Relaxed structures from a DFT study of a free-standing 0.46 nm diameter [0001] nanowire of Ta2N (P-3m1); 6 atoms per repeat

They can include metastable forms, forms that only their symmetry keeps from distorting, and reference structures, such as a clean host or a free molecule. Many lattices were held, and may come from another functional.

A wire (2 N and 4 Ta atoms), relaxed in PBEsol:
6
Lattice="4.8955 0 0 0 14.9 0 0 -7.45 12.9038" pbc="T F F"
N 0.156 3.97 4.997
Ta 1.248 2.561 5.78
Ta 1.175 5.327 5.912
Ta 3.507 3.846 6.522
N 0.156 2.588 7.392
Ta 1.175 4.058 8.109

A wire (2 N and 4 Ta atoms, spin-polarized), relaxed in r2SCAN:
6
Lattice="4.8955 0 0 0 14.9 0 0 -7.45 12.9038" pbc="T F F"
N 0.166 3.971 4.998
Ta 1.249 2.547 5.772
Ta 1.175 5.334 5.913
Ta 3.487 3.846 6.522
N 0.166 2.589 7.392
Ta 1.175 4.063 8.114
